Formula	Space group	System	Functional	Remark	Result	expt.
CuNi	P4/mmm	-	PBE	-	D(E) averaged from about 0.2 eV below to about 0.2 eV above EF 0.924 states/eV per atom; degree of spin polarisation around EF -58.64 %; maximum atom-resolved spin moment 0.553 μB	-
HfWN2	P-6m2	-	PBEsol	-	D(E) averaged from about 0.2 eV below to about 0.2 eV above EF 0.169 states/eV per atom; mean Fermi velocity ⟨vF⟩ 2.747 10⁵ m/s; shear modulus (VRH average) 209.4 GPa; E_VRH 515.7 GPa; elastic stiffness coefficient c11 600.9 GPa; elastic stiffness coefficient c12 190.6 GPa	-
PdMg3	Pm-3m	(111) surface, 4.8 Å film	LDA	doubtful	D(E) averaged from about 0.2 eV below to about 0.2 eV above EF 0.513 states/eV per atom	-
(001) MnS2 surface	Fd-3m	d_slab = 7.0 Å	PBEsol	-	D(E) averaged from about 0.2 eV below to about 0.2 eV above EF 0.507 states/eV per atom; degree of spin polarisation around EF 2.60 %; maximum atom-resolved spin moment 2.622 μB	-
(111) L12 Fe3Pt surface	Pm-3m	d_slab = 10.6 Å	PBE	-	D(E) averaged from about 0.2 eV below to about 0.2 eV above EF 1.230 states/eV per atom; degree of spin polarisation around EF -52.45 %; maximum atom-resolved spin moment 2.776 μB	-
VSeTe	P-3m1	two-dimensional structure, thickness of 3 layers	PBE+D3(BJ)	doubtful	D(E) averaged from about 0.2 eV below to about 0.2 eV above EF 0.285 states/eV per atom; degree of spin polarisation around EF -29.94 %	-
(11-20) Cr2GaC MAX phase surface	P63/mmc	d_slab = 7.1 Å	PBE	doubtful	D(E) averaged from about 0.2 eV below to about 0.2 eV above EF 1.137 states/eV per atom	-
MnCo2Ge	Fm-3m	-	PBE	-	D(E) averaged from about 0.2 eV below to about 0.2 eV above EF 0.317 states/eV per atom; mean Fermi velocity ⟨vF⟩ 5.119 10⁵ m/s; degree of spin polarisation around EF 97.03 %; maximum atom-resolved spin moment 2.937 μB	ordered moment = 3.6 μB (L21, for Mn)
TaW2	-	thin film exposing the (10-10) face, film thickness ~8 Å, {211}-oriented with respect to the parent cubic axes, Re in place of the outermost W	vdW-DF-cx	-	D(E) averaged from about 0.2 eV below to about 0.2 eV above EF 0.873 states/eV per atom	-
MnCo2Si	-	thin film exposing the (110) face, roughly 8 angstroms thick	optB86b-vdW	-	D(E) averaged from about 0.2 eV below to about 0.2 eV above EF 0.712 states/eV per atom; degree of spin polarisation around EF 17.80 %; maximum atom-resolved spin moment 3.321 μB	-
fluorite-type CoSi2	Fm-3m	-	RPBE	-	D(E) averaged from about 0.2 eV below to about 0.2 eV above EF 0.339 states/eV per atom; mean Fermi velocity ⟨vF⟩ 7.493 10⁵ m/s	-
Co2Pd	P-3m1	(11-20) surface, 6.6 Å film	PBE	-	D(E) averaged from about 0.2 eV below to about 0.2 eV above EF 1.066 states/eV per atom; degree of spin polarisation around EF -69.50 %; maximum atom-resolved spin moment 2.013 μB	-
TiNiGe2	-	thin film exposing the (110) face, around 10 Å in thickness, indices relative to the ordered structure's axes, outermost Ni exchanged for Pt	PBE	-	D(E) averaged from about 0.2 eV below to about 0.2 eV above EF 0.644 states/eV per atom	-
BaPbSO6	F-43m	(110) surface, 8.8 Å film	optB86b-vdW	doubtful: the cell's symmetry or starting geometry may have kept it from a lower structure	D(E) averaged from about 0.2 eV below to about 0.2 eV above EF 1.288 states/eV per atom	-
IrCuAl2	-	(110) film, about 8 Å thick, with Ti for the outermost Al	PBEsol	-	D(E) averaged from about 0.2 eV below to about 0.2 eV above EF 0.619 states/eV per atom; degree of spin polarisation around EF 3.99 %; maximum atom-resolved spin moment 0.071 μB	-
(0001) D019 Ni3Sn surface	-	d_slab = 4.3 Å	PBE	-	D(E) averaged from about 0.2 eV below to about 0.2 eV above EF 1.456 states/eV per atom	-
Ni2MnGa	I4/mmm	(100) surface, 5.6 Å film	PBEsol	-	D(E) averaged from about 0.2 eV below to about 0.2 eV above EF 0.684 states/eV per atom; degree of spin polarisation around EF -29.71 %; maximum atom-resolved spin moment 3.756 μB	-
NbMoS4	Cm	two-dimensional structure, thickness of 3 layers	r²SCAN	-	D(E) averaged from about 0.2 eV below to about 0.2 eV above EF 0.454 states/eV per atom	-
Nb2CS2	R-3m	sheet, 2 layers	r²SCAN	-	D(E) averaged from about 0.2 eV below to about 0.2 eV above EF 0.310 states/eV per atom	-
(111) β-Co surface	-	d_slab = 4.0 Å	PBE	-	D(E) averaged from about 0.2 eV below to about 0.2 eV above EF 0.751 states/eV per atom; degree of spin polarisation around EF -57.29 %; maximum atom-resolved spin moment 1.728 μB	-
CuZnSe2	R3m	-	LDA	-	D(E) averaged from about 0.2 eV below to about 0.2 eV above EF 0.476 states/eV per atom; mean Fermi velocity ⟨vF⟩ 4.606 10⁵ m/s	-
RuSn2	I4/mcm	(101) surface, 10.6 Å film	PBEsol	-	D(E) averaged from about 0.2 eV below to about 0.2 eV above EF 0.576 states/eV per atom	-
(001) PdNiSi2 surface	P21/m	d_slab = 11.7 Å	LDA	-	D(E) averaged from about 0.2 eV below to about 0.2 eV above EF 0.413 states/eV per atom	-
Ag2CoSn	F-43m	-	PBEsol	-	D(E) averaged from about 0.2 eV below to about 0.2 eV above EF 0.717 states/eV per atom; mean Fermi velocity ⟨vF⟩ 4.293 10⁵ m/s; degree of spin polarisation around EF -41.16 %; maximum atom-resolved spin moment 0.899 μB	-